Calculated properties

* an N dangling bond (backed by two Si and one Ga) with S in place of the N near the interface of Si3N4 on the polar faces of GaN, 1.4 Å into the amorphous Si3N4 from interface 1, the Ga face, (0001), of GaN against Si3N4: r2SCAN (remark: one site in one model; not checked against measurements) passivation reaction energy (negative if exothermic) exchanging atoms with orthorhombic S8 and N2 molecules (Fermi level at mid-gap of GaN) -0.78 eV